DFT results

r²SCAN gives a Ga atom (bonded to 4 O and 1 H; to 5 O without the defect; 1.93 Å from the defect) at an O vacancy holding one H (charge -1; as H on metal; the missing O was bonded to 3 Ga; nearest metals Ga at 1.3 Å, Ga at 1.6 Å, Ga at 2.6 Å, Ga at 3.5 Å and Ga at 3.5 Å) in Ga₂O₃ with an amorphous structure (remark: such values missed their lab check; a learned potential made the glass; metals trap two of the electrons, and in HSE06 such forms are almost never as stable as charge +1) a quadrupole coupling C_Q of ⁷¹Ga of -20.3 MHz and a field-gradient asymmetry η of 0.37.

r²SCAN gives a Ga atom (bonded to 5 O at 1.86 to 2.09 Å) in amorphous indium gallium zinc oxide with an atomic ratio of In:Ga:Zn = 1:3:2 (defect-free, quenched sample 5) (remark: such values missed their lab check; a learned potential made the glass) a quadrupole coupling C_Q of ⁷¹Ga of 13.3 MHz and a field-gradient asymmetry η of 0.49.

LAK on r2SCAN geometries predicts that a Ga atom (bonded to 4 O; to 5 O without the defect; 2.19 Å from the defect) at an O vacancy holding two H (charge +2; as one H on metal and a hydroxyl; the missing O was bonded to 1 In, 2 Ga and 1 Zn; nearest metals Ga at 1.7 Å, Ga at 2.2 Å, In at 2.4 Å, Zn at 2.5 Å and Zn at 3.6 Å) in amorphous indium gallium zinc oxide with an atomic ratio of In:Ga:Zn = 1:2:1 (remark: such values missed their lab check; a learned potential made the glass; the sign means little, as η is near 1) has a quadrupole coupling C_Q of ⁷¹Ga of 18.6 MHz.

r2SCAN with semicore states gives a Ga atom (bonded to 4 O at 1.81 to 1.88 Å) (the higher in coupling of 2 such) in amorphous indium gallium zinc oxide with an atomic ratio of In:Ga:Zn = 3:1:2 (defect-free, quenched sample 4) (remark: such values missed their lab check; a learned potential made the glass) a quadrupole coupling C_Q of ⁷¹Ga of 19.8 MHz.

r²SCAN gives a Ga atom (bonded to 4 O at 1.82 to 1.86 Å) in InGaZnO₄ (amorphous, quench rate = 3 K/ps) (defect-free, quenched sample 3) (remark: such values missed their lab check; a learned potential made the glass) a quadrupole coupling C_Q of ⁷¹Ga of 11.8 MHz and a field-gradient asymmetry η of 0.68.

HSE06 on r2SCAN geometries gives a Ga atom (bonded to 4 O; 3.25 Å from the defect) at interstitial H (charge -1; as H on metal; nearest metals In at 1.9 Å, In at 2.0 Å, In at 2.4 Å, Ga at 2.7 Å and Ga at 3.2 Å) in amorphous In-Ga oxide (In:Ga = 2:1) (remark: such values missed their lab check; a learned potential made the glass; usually not the lowest form at this charge; the sign means little, as η is near 1) a quadrupole coupling C_Q of ⁷¹Ga of 8.9 MHz.

r²SCAN predicts that a Ga atom (bonded to 4 O at 1.85 to 1.86 Å) in indium gallium oxide (amorphous, 1 In per 2 Ga) (defect-free, quenched sample 1) (remark: such values missed their lab check; a learned potential made the glass; the sign means little, as η is near 1) has a quadrupole coupling C_Q of ⁷¹Ga of -13.6 MHz and a field-gradient asymmetry η of 0.94.

LAK on r2SCAN geometries gives a Ga atom (bonded to 4 O; 3.21 Å from the defect) at an O vacancy holding one H (charge -1; as H on metal; the missing O was bonded to 2 In and 2 Zn; nearest metals Zn at 2.0 Å, In at 2.3 Å, In at 2.4 Å, Ga at 2.5 Å and Zn at 2.6 Å) in amorphous indium gallium zinc oxide with an atomic ratio of In:Ga:Zn = 3:1:1 (remark: such values missed their lab check; a learned potential made the glass; it may ionize in a larger cell; metals trap two of the electrons, and in HSE06 such forms are almost never as stable as charge +1) a quadrupole coupling C_Q of ⁷¹Ga of 13.4 MHz.

LAK on r2SCAN geometries predicts that a Ga atom (bonded to 5 O; to 4 O without the defect; 2.66 Å from the defect) at interstitial H (charge -1; as a hydroxyl; nearest metals Zn at 2.3 Å, Zn at 2.4 Å, Ga at 2.7 Å, Zn at 2.7 Å and Ga at 2.7 Å) in amorphous indium gallium zinc oxide with an atomic ratio of In:Ga:Zn = 2:2:1 (remark: such values missed their lab check; a learned potential made the glass; the structure isn't a minimum in HSE06; metals trap two of the electrons, and in HSE06 such forms are almost never as stable as charge +1) has a quadrupole coupling C_Q of ⁷¹Ga of -11.0 MHz.

LAK on r2SCAN geometries gives a Ga atom (bonded to 4 O; 3.95 Å from the defect) at an O vacancy holding two H (charge +2; as one H on metal and a hydroxyl; the missing O was bonded to 1 In and 3 Zn; nearest metals Zn at 1.7 Å, Zn at 2.2 Å, Zn at 2.2 Å, In at 2.5 Å and Zn at 3.0 Å) in amorphous indium gallium zinc oxide with an atomic ratio of In:Ga:Zn = 2:1:3 (remark: such values missed their lab check; a learned potential made the glass) a quadrupole coupling C_Q of ⁷¹Ga of 19.9 MHz.

r²SCAN predicts that a Ga atom (bonded to 4 O; 2.96 Å from the defect) at interstitial H (charge +1; as a hydroxyl; nearest metals Zn at 2.4 Å, Ga at 2.5 Å, In at 2.6 Å, In at 2.9 Å and Ga at 3.0 Å) in amorphous indium gallium zinc oxide with an atomic ratio of In:Ga:Zn = 3:2:1 (remark: such values missed their lab check; a learned potential made the glass; the sign means little, as η is near 1) has a quadrupole coupling C_Q of ⁷¹Ga of -12.1 MHz and a field-gradient asymmetry η of 0.90.

HSE06 on r2SCAN geometries gives a Ga atom (bonded to 5 O; 3.86 Å from the defect) at interstitial H (charge +1; as a hydroxyl; nearest metals Zn at 2.5 Å, In at 2.6 Å, Ga at 2.6 Å, In at 2.7 Å and In at 3.0 Å) in amorphous indium gallium zinc oxide with an atomic ratio of In:Ga:Zn = 4:1:1 (remark: such values missed their lab check; a learned potential made the glass) a quadrupole coupling C_Q of ⁷¹Ga of 15.5 MHz.

r²SCAN predicts that a Ga atom (bonded to 4 O; 3.59 Å from the defect) at interstitial H (charge +1; as a hydroxyl; nearest metals Zn at 2.4 Å, In at 2.4 Å, In at 2.7 Å, In at 2.8 Å and In at 3.0 Å) in amorphous indium gallium zinc oxide with an atomic ratio of In:Ga:Zn = 4:2:3 (remark: such values missed their lab check; a learned potential made the glass) has a quadrupole coupling C_Q of ⁷¹Ga of -9.3 MHz and a field-gradient asymmetry η of 0.56.

r2SCAN with semicore states predicts that a Ga atom (bonded to 4 O at 1.81 to 1.91 Å) in amorphous In-Ga-Zn oxide (In:Ga:Zn = 5:1:3) (defect-free, quenched sample 2) (remark: such values missed their lab check; a learned potential made the glass) has a quadrupole coupling C_Q of ⁷¹Ga of 21.8 MHz.

HSE06 on r2SCAN geometries predicts that a Ga atom (with a share of the trapped electrons; neighbours O at 1.85, 1.91 and 1.95 Å; nearest metal In at 2.75 Å; 1.55 Å from the defect) at an O vacancy (charge 0; the missing O was bonded to 2 In, 1 Ga and 1 Zn; nearest metals Ga at 1.6 Å, In at 1.7 Å, Zn at 2.1 Å, In at 2.5 Å and In at 3.5 Å) in amorphous indium gallium zinc oxide with an atomic ratio of In:Ga:Zn = 2:3:1 (remark: such values missed their lab check; a learned potential made the glass) has a quadrupole coupling C_Q of ⁷¹Ga of -14.8 MHz and a field-gradient asymmetry η of 0.30.

LAK on r2SCAN geometries predicts that a Ga atom (neighbours O at 1.85, 1.87 and 1.88 Å; H at 1.61 Å; nearest metal Zn at 2.85 Å; 1.61 Å from the defect) at an O vacancy holding one H (charge -1; as H on metal; the missing O was bonded to 1 Ga and 2 Zn; nearest metals Zn at 1.6 Å, Zn at 1.9 Å, Ga at 2.0 Å, Zn at 2.9 Å and Ga at 3.3 Å) in amorphous In-Ga-Zn oxide (In:Ga:Zn = 1:1:2) (remark: such values missed their lab check; a learned potential made the glass; it may ionize in a larger cell; metals trap two of the electrons, and in HSE06 such forms are almost never as stable as charge +1) has a quadrupole coupling C_Q of ⁷¹Ga of -3.8 MHz and a field-gradient asymmetry η of 0.50.

HSE06 on r2SCAN geometries predicts that a Ga atom (bonded to 4 O; 3.95 Å from the defect) at an O vacancy (charge +2; the missing O was bonded to 2 In and 2 Zn; nearest metals In at 2.2 Å, Zn at 2.2 Å, Zn at 2.2 Å, In at 2.3 Å and Zn at 3.6 Å) in amorphous indium gallium zinc oxide with an atomic ratio of In:Ga:Zn = 5:1:6 (remark: such values missed their lab check; a learned potential made the glass; includes a lasting rearrangement of the glass) has a quadrupole coupling C_Q of ⁷¹Ga of 20.0 MHz.

r²SCAN gives a Ga atom (bonded to 4 O; 2.55 Å from the defect) at interstitial H (charge +1; as a hydroxyl; nearest metals Ga at 2.3 Å, Ga at 2.4 Å, Ga at 2.5 Å, In at 3.1 Å and In at 3.2 Å) in indium gallium oxide (amorphous, 1 In per 5 Ga) (remark: such values missed their lab check; a learned potential made the glass) a quadrupole coupling C_Q of ⁷¹Ga of -13.7 MHz and a field-gradient asymmetry η of 0.80.

r²SCAN gives a Ga atom (neighbours O at 1.82, 1.84, 1.90 and 1.91 Å; nearest metal In at 3.17 Å; 2.36 Å from the defect) at interstitial H (charge +1; as a hydroxyl; nearest metals Ga at 2.4 Å, In at 2.7 Å, Ga at 3.0 Å, Ga at 3.0 Å and In at 3.1 Å) in indium gallium oxide (amorphous, 1 In per 1 Ga) (remark: such values missed their lab check; a learned potential made the glass) a quadrupole coupling C_Q of ⁷¹Ga of -23.9 MHz and a field-gradient asymmetry η of 0.20.

HSE06 on r2SCAN geometries predicts that a Ga atom (bonded to 4 O at 1.82 to 1.94 Å) in amorphous indium gallium zinc oxide with an atomic ratio of In:Ga:Zn = 2:1:1 (defect-free, quenched sample 1) (remark: such values missed their lab check; a learned potential made the glass; the sign means little, as η is near 1) has a quadrupole coupling C_Q of ⁷¹Ga of -16.6 MHz.

r2SCAN with semicore states predicts that a Ga atom (bonded to 4 O at 1.84 to 1.93 Å) in amorphous indium gallium zinc oxide with an atomic ratio of In:Ga:Zn = 1:3:6 (defect-free, quenched sample 3) (remark: such values missed their lab check; a learned potential made the glass) has a quadrupole coupling C_Q of ⁷¹Ga of 19.8 MHz.